{"formula": "Br adsorbed on clean Cu(111), coverage 6.1 nm⁻²", "case": "in-plane supercell area: 0.66 nm2", "xc": "r2SCAN+rVV10", "mean net atomic charge (Bader) before modification, surface Cu that gains 1 added Br neighbours [e]": -0.03, "mean QTAIM (Bader) atomic charge of surface Cu in the modified surface, 1 added Br attached [e]": 0.12, "pre-modification average Cu–Cu back-bond distance (bonds that remain unbroken) at surface Cu sites that bind 1 added Br [Å]": 2.513, "mean Cu–Cu back-bond length after modification, intact back bonds of surface Cu bonded to 1 added Br [Å]": 2.511}
{"formula": "initially clean monoclinic HfO2(-111) with 1.5 × 10¹⁴ O atoms per cm² replaced, each by 2 Br atoms", "case": "in-plane supercell area: 1.31 nm2", "xc": "r2SCAN+rVV10", "mean net atomic charge (Bader) before modification, surface Hf that gains 1 added Br neighbours [e]": 2.69, "mean QTAIM (Bader) atomic charge of surface Hf in the modified surface, 1 added Br attached [e]": 2.67, "average initial length of the Hf–O back bonds left unbroken by the modification, for surface Hf atoms that bond to 1 added Br [Å]": 2.153, "mean bond distance from surface Hf carrying 1 added Br to its back-bonded O neighbours, intact bonds, after modification [Å]": 2.139}